Computed values

| formula | symmetry | case | theory | remark | result |
|---|---|---|---|---|---|
| a-In-Zn-O (cation ratio In:Zn = 1:5) | - | O atom (bonded to 2 In and 2 Zn; 3.12 Å from the defect) at an O vacancy holding one H (charge +1; as H on metal; the missing O was bonded to 2 In and 1 Zn; nearest metals Zn at 2.0 Å, In at 2.1 Å, In at 2.5 Å, Zn at 2.8 Å and Zn at 3.2 Å) | DFT-r2SCAN | not checked against measurements; a learned potential made the glass; without the cell's charged background, about 0.2 eV higher per unit of positive charge; with the core hole its sign may differ | initial-state ΔBE(O 1s) vs. the O mean in the defect-free film 0.71 eV; initial-state O 1s core-level binding energy shift relative to the same atom in the defect-free structure 0.15 eV |
| one adsorbed Au atom on a (111)-oriented Ir substrate compressed by 1.5% along both in-plane directions | - | - | DFT-PBEsol | not checked against measurements | Ed (hopping, easiest direction) 0.163 eV |
| bilayer of HfSSe (S-Hf-Se from the bottom) in AbC CbA stacking | - | site order: bottom to top, uppercase = anion | DFT (LDA) | not checked against measurements | energy difference relative to the AbC AcB stacking configuration 48.68 meV per unit cell; vertical distance between the nearest atomic planes of adjacent layers 3.447 Å; dipole potential step (upper vacuum relative to lower vacuum) -153.0 mV |
| rhombohedral LaAlO₃ | R3̄c, rhombohedral | defect pair of a missing Al atom and a substitutional N impurity at the O site (v_Al–N_O), charge +1, C1 symmetry, atom: the defect's N, with 2 O and 3 La as neighbours | DFT-r2SCAN | - | Einstein frequency along the stiffest axis (all other atoms fixed) 869 1/cm; second-highest vibrational wavenumber from the single-atom partial Hessian (all other atoms frozen) 691 1/cm; Einstein-oscillator wavenumber ν̃_E for one atom vibrating along its axis of smallest force constant in an otherwise rigid lattice 362 1/cm |
| transition state for cleaving the Ti-O bond of the Ti(OH)₂F-OTi(OH)₃ cluster model of TiO₂ with water in aqueous solution | - | 3 further explicit waters, in pure water, hydrolysis; at this point: Ti-O breaks | ωB97M-V/SMD//B3LYP-D4 | - | Ti–O(leaving group) Wiberg bond index 0.03; partial charge on the central Ti from IAO population analysis 1.42 e |
| underdense amorphous InGaZnO₄ of density 5.53 g/cm³ | - | Zn atom (bonded to 4 O; 3.98 Å from the defect) at an O vacancy with one H 4.3 Å away (charge +1; as H on metal; the missing O was bonded to 3 Ga and 1 Zn; the metals nearest to the vacant site are Ga at 2.1 Å, Zn at 2.2 Å, Ga at 2.4 Å, Ga at 2.5 Å and Ga at 3.1 Å) | DFT-r2SCAN | not checked against measurements; a learned potential made the glass; the structure isn't a minimum in HSE06; without the cell's charged background, about 0.2 eV higher per unit of positive charge; with the core hole its sign may differ | initial-state ΔBE(Zn 1s) vs. the Zn mean in the defect-free film 0.23 eV; initial-state Zn 1s core-level binding energy shift relative to the same atom in the defect-free structure 0.21 eV |
| ligand-exchange pathway from SiF₂(CH₃)₂ + Al(CH₃)₃ to SiF(CH₃)₃ + Al(CH₃)₂F in the gas phase | - | - | CCSD(T)//ωB97X-D3(BJ) | not checked against measurements | ΔHr(T = 298 K) -41.9 kJ/mol |
| a regular Al-O bond near the interface of Al2O3 on Si(001) | - | 1.8 Å into the amorphous Al2O3 from interface 1, the upper (001) face of Si against Al2O3, total charge 0, reaction: Al-O + H2 → Al-H + H-O | HISS + transition-state theory with a kT/h prefactor | one path at one site in one model; not checked against measurements | log10(k_forward [s⁻¹]), ZPE included, at 125 °C -5.1; log10(k_forward [s⁻¹]), ZPE included, at 400 °C 2.5; log10(k_reverse [s⁻¹]) at 125 °C, incl. ZPE 6.9; log10(k_reverse [s⁻¹]) at 400 °C, incl. ZPE 9.6 |
| Ni in place of one Ti atom 2.8 Å below the Si/Ti-terminated C54-TiSi2(131) surface | - | axes a < b < c | rev-vdW-DF2 | - | height of the nickel atom over the uppermost atoms of the pristine surface -3.10 Å; deviation of the nickel atom from the regular lattice position 0.29 Å; distance between Ni and the closest Si atom 2.42 Å; AIM atomic charge q_Ni -0.26 e; largest host-lattice atomic displacement u_max 0.31 Å |
| AlN(0001), with three F for every four top Al atoms, after adsorbing 1.0 HF per nm² | - | reaction HF(g) → HF(surface, split or whole), 1.00 nm² cell | HSE06//r2SCAN+rVV10 | not checked against measurements; a rebuilt layer, which a real surface needn't reach; the polar slab has an unscreened field | average reaction energy from zero to this coverage -1.52 eV |
| hydroxylated α-Al2O3(0001), with 15.3 bridging OH per nm² | - | band of the bend of OH bonded to two Al (mixed with the bend of OH bonded to two Al and Ru; the lower in wavenumber of 2 such; one mode per cell) at the reacting site after the step O-H* + Ru(EtCp)2 → O-Ru(EtCp)* + EtCpH, 1.4 nm² cell | DFT-PBEsol | such values missed their lab check in r2SCAN+rVV10; the product may have lower forms; less sure, as it couples to atoms that were held | wave number (harmonic) 621 1/cm |
| β-Si₃N₄(0001) with a mixed termination of 6.0 NH₂ nm⁻² and 6.0 NH nm⁻² | - | etch step (*N)2Si(OH)2 + HF(g) → (*N)SiF(OH)2 + *NH (HF breaking the Si-N back bond; once the site has reacted with 1 H2O; the site also has a dative bond to *NH2), A_cell = 1.50 nm² | transition-state theory on rev-vdW-DF2//r2SCAN+rVV10 | r2SCAN+rVV10 missed its lab check on barriers; a higher saddle may lie on the way; a lower path may exist; includes the relief of any strain from the step before | log10(r/s⁻¹) for barrier crossing per vacant site from the gas at 1 Torr and 250 °C -1.8; log10(r/s⁻¹) for barrier crossing per vacant site from the gas at 1 Torr and 600 °C 0.0; log10(k/s⁻¹) for barrier crossing from the adsorbed state at 25 °C -8.0; log10(k/s⁻¹) for barrier crossing from the adsorbed state at 250 °C 0.8; log10(k/s⁻¹) for barrier crossing from the adsorbed state at 600 °C 5.6 |